Computed values

According to r2SCAN molecular dynamics, the recoil ejection of O from the surface of α-Al2O3(0001) after fluorination, with 15.3 bridging F per nm² (20.51 eV recoil of an O lying 2.07 Å below the topmost atom (4 O-Al bonds to the surface) at 25° to the outward normal, random open azimuth, 1.37 nm² supercell, 0 K, one trajectory) has a gain in potential energy (at 4.08 fs) of 2.59 eV, a gain in potential energy (at 8.01 fs) of 7.79 eV, a gain in potential energy (at 14.11 fs) of 11.65 eV, a gain in potential energy (at 23.73 fs) of 12.83 eV, a gain in potential energy (at 37.56 fs) of 16.10 eV and a gain in potential energy (at 51.92 fs) of 16.03 eV.
According to r2SCAN molecular dynamics, one impact of a neutral 25 eV Cl atom on reorganized amorphous Si3N4 network with fluorine and NH present (along the normal, straight-in line passing 1.77 Å from H (z = +0.7 Å) and 1.30 Å from N (z = 0), z from the top, slab at 0 K, depth convention positive below the host's highest atom) (remark: one trajectory, not a mean; a learned potential made the glass) has a gain in potential energy (at 0.8 fs) of -0.21 eV, a gain in potential energy (at 6.1 fs) of -0.39 eV, a gain in potential energy (at 11.5 fs) of -0.24 eV, a gain in potential energy (at 16.9 fs) of 1.84 eV, a gain in potential energy (at 23.4 fs) of 5.51 eV and a gain in potential energy (at 31.1 fs) of 10.39 eV.
According to r2SCAN molecular dynamics, the recoil ejection of SiCl from the surface of Si0.5Ge0.5(100)-(2×1) with one H per dimer atom and 1.6 Cl per nm² substituted for H (8.05 eV of recoil energy imparted along the outward normal to the entire SiCl moiety, attached via 3 Si–Ge bonds with its Si lying 1.94 Å beneath the topmost atom, 1.22 nm² simulation cell, 0 K, single run) has a gain in potential energy (at 128.97 fs) of 6.37 eV and a gain in potential energy (at 166.37 fs) of 6.50 eV.
At the r2SCAN molecular dynamics level, the recoil ejection of HfF from the surface of rearranged form of amorphous HfO2 with F, then modified (added HF: 1.7 per nm²) (kick along the outward normal to the group HfF as a whole, which has 4 Hf-F and 1 Hf-O bonds to the surface and whose Hf lies 1.84 Å below the highest atom, 1.19 nm² cell at 0 K, one trajectory after a recoil of 12.23 eV) (remark: may be off, as the trajectory didn't conserve energy well; a learned potential made the glass) shows a gain in potential energy (at 191.8 fs) of 7.42 eV, a gain in potential energy (at 250.3 fs) of 8.20 eV, a gain in potential energy (at 305.8 fs) of 8.47 eV and a gain in potential energy (at 368.8 fs) of 8.36 eV.
At the r2SCAN molecular dynamics level, the recoil ejection of Br from the surface of bare p(2×2) buckled-dimer (100) surface of silicon modified by adding 13.5 bromine atoms per square nanometer (outward normal impulse on an outermost bromine atom bound to 1 surface silicon atom, recoil energy 5.369 eV, one trajectory in a 1.18 nm² simulation cell at 0 K) shows a gain in potential energy (at 15.6 fs) of 0.84 eV, a gain in potential energy (at 33.2 fs) of 1.89 eV, a gain in potential energy (at 50.58 fs) of 2.73 eV, a gain in potential energy (at 78.3 fs) of 3.65 eV, a gain in potential energy (at 110.1 fs) of 4.10 eV and a gain in potential energy (at 157.79 fs) of 3.90 eV.
According to r2SCAN molecular dynamics, the recoil ejection of OH from the surface of α-quartz SiO2(0001), bare surface closed by siloxane (Si–O–Si) bridges, with HCl added at 3.5 per nm² (single 6.983 eV recoil event, entire OH fragment knocked perpendicularly away from the surface, initially held by 1 O–Si bond with its O atom 0.72 Å lower than the highest atom, lateral cell area 1.44 nm², 0 K) has a gain in potential energy (at 6.38 fs) of 1.96 eV, a gain in potential energy (at 14.39 fs) of 4.01 eV, a gain in potential energy (at 24.89 fs) of 5.36 eV, a gain in potential energy (at 41.39 fs) of 5.91 eV and a gain in potential energy (at 62.39 fs) of 6.28 eV.
According to r2SCAN molecular dynamics, the recoil ejection of WH from the surface of clean W(110) surface after addition of 21.2 H/nm² (outward-normal kick to the whole WH group incl. shared ligands, 10 W-W, 3 W-H and 1 H-W bonds to the surface, W 1.21 Å below the highest atom, 0.85 nm² cell, 0 K, single trajectory at 10.95 eV recoil) has a gain in potential energy (at 16.19 fs) of 1.32 eV, a gain in potential energy (at 33.79 fs) of 3.09 eV, a gain in potential energy (at 51.39 fs) of 4.50 eV, a gain in potential energy (at 73.39 fs) of 6.10 eV, a gain in potential energy (at 97.59 fs) of 7.76 eV and a gain in potential energy (at 134.99 fs) of 9.55 eV.
According to r2SCAN molecular dynamics, the recoil ejection of S from the surface of clean Mo(110) surface after addition of 7.2 S/nm² (one trajectory with 6.345 eV imparted along the outward normal to S lying 0.01 Å below the uppermost atom and held to the surface by 4 S-Mo bonds, 0.84 nm² surface cell at 0 K) has a gain in potential energy (at 8.87 fs) of 1.33 eV, a gain in potential energy (at 19.83 fs) of 3.38 eV, a gain in potential energy (at 35.2 fs) of 4.84 eV, a gain in potential energy (at 53.36 fs) of 5.39 eV and a gain in potential energy (at 83.08 fs) of 5.84 eV.